Computed values

Calculations on the (11-20) 180° domain boundary of R3c LiNbO3 (the Y wall, at -2% biaxial strain across the polar axis) with r2SCAN+rVV10 yield a mean Li bond length in the bulk-like region of a domain of 2.092 Å, a mean Nb bond length in the bulk-like region of a domain of 1.998 Å, an average lithium bond length at the domain wall of 2.101 Å, an average niobium bond length at the domain wall of 1.986 Å, a Li mean bond length (moving domain wall, transition state) of 2.065 Å and a Nb mean bond length (moving domain wall, transition state) of 1.986 Å.